First-principles data

When C on Si's site with added H near the interface of SiO2 on the polar faces of 4H-SiC (1.4 Å into the 4H-SiC from interface 2, the C face, (000-1), of 4H-SiC against SiO2) is calculated with r2SCAN meta-GGA (remark: one site in one model; not checked against measurements), the binding energy of H (positive for bound) referenced to the H interstitial 7.0 Å deep in 4H-SiC, E_F at midgap of 4H-SiC is 1.77 eV and the hydrogen binding energy (> 0 if bound) relative to the interstitial 7.0 Å within 4H-SiC, E_F at the CBM of 4H-SiC is 0.94 eV.